First-principles data

structure no. 360905 of silicon in the −1 charge state, with addition of 1 arsenic and 1 antimony and removal of 3 silicon atom(s) was studied in PBEsol, where its net change in energy since the start equals -0.48 eV.

HfO2: polar orthorhombic HfO2 with 1 Sr and 2 H added, and 1 Hf and 1 O removed, in charge state +1, structure 58b10c was studied in PBEsol, where its net change in energy since the start equals 0.53 eV.

Within PBEsol, SiO2: α-quartz with 2 H added, structure e60bbc is found to have a net change in energy since the start of -2.62 eV.

Within PBEsol, SiC: 4H-SiC with 2 N and 1 H added, and 3 C removed, in charge state +1, structure 66cbbc is found to have a net change in energy since the start of -2.25 eV.

Al2O3: α-Al2O3 with 1 Hf, 2 O and 1 H added, and 1 Al removed, in charge state +2, structure a34bf8 was studied in PBEsol, where its net change in energy since the start equals 1.24 eV.